Computed values

When a neutral Sb vacancy defect (Vac(Sb)) (site 2 of 2) in ordered Ca4Sb2.5P0.5 (I-4, #82) (28-atom host supercell) is calculated with GAM, the electronic DOS in a window of about ±0.4 eV centered on the Fermi energy is 0.366 states/eV per atom.
When Mo substituting for Mn (site 1 of 2) in Mn3Rh2Se8 (C2/m) (1 in 6) is calculated with TM (remark: not the ground state), the electronic DOS in a window of about ±0.4 eV centered on the Fermi energy is 0.434 states/eV per atom, the spin polarization around the Fermi energy is 6.36 %, the net μ_spin per cell is 20.39 μ_B and the largest atomic spin magnetic moment is 4.243 μ_B.
We ran PBEsol on DyPtSb (F-43m) and found that its electronic DOS in a window of about ±0.4 eV centered on the Fermi energy is 1.971 states/eV per atom, its spin polarization around the Fermi energy is -91.24 % and its largest atomic spin magnetic moment is 4.798 μ_B.
We ran HSE06 on In4Bi3Sb (I4mm) and found that its electronic DOS in a window of about ±0.4 eV centered on the Fermi energy is 0.269 states/eV per atom.